Formula	Space group	System	Functional	Remark	Result
hafnium monosilicide	Pnma, #62	stoichiometric composition	PBEsol + transition-state theory with r2SCAN vibrations	the same calculation in r2SCAN missed its lab check on diffusion in compounds; a lower path may exist	activation energy for net-transport (not tracer) diffusion of Hf along the b axis at 300 °C 5.76 eV; log10 D_Hf (cm²/s) at 100 °C, ∥ b, net transport, not tracer -77.9; log10 D_Hf (cm²/s) at 300 °C, ∥ b, net transport, not tracer -50.8; log10 D_Hf (cm²/s) at 400 °C, ∥ b, net transport, not tracer -43.3
hafnium disilicide	Cmcm, #63	off-stoichiometric, +0.2 at.% Si	r2SCAN + transition-state theory with r2SCAN vibrations	this method missed its lab check on diffusion in compounds; a lower path may exist	Ea of Hf net-transport diffusivity (not tracer) at 300 °C, ∥ c 3.56 eV; log10 D_Hf (cm²/s) at 100 °C, ∥ c, net transport, not tracer -49.9; log10 D_Hf (cm²/s) at 300 °C, ∥ c, net transport, not tracer -33.1; log10 D_Hf (cm²/s) at 400 °C, ∥ c, net transport, not tracer -28.4; D0 of Hf for net transport (not tracer), ∥ c 0.02 cm²/s; activation volume ΔV* of the net-transport diffusion coefficient of Hf along c (not the tracer coefficient) 1.12 atomic volumes
HfAl	Cmcm, #63	off-stoichiometric, +0.2 at.% Hf	PBEsol + transition-state theory with r2SCAN vibrations	the same calculation in r2SCAN missed its lab check on diffusion in compounds; a lower path may exist	activation energy for net-transport (not tracer) diffusion of Hf along the b axis at 300 °C 3.50 eV; log10 D_Hf (cm²/s) at 100 °C, ∥ b, net transport, not tracer -51.0; log10 D_Hf (cm²/s) at 300 °C, ∥ b, net transport, not tracer -34.5; log10 D_Hf (cm²/s) at 400 °C, ∥ b, net transport, not tracer -30.0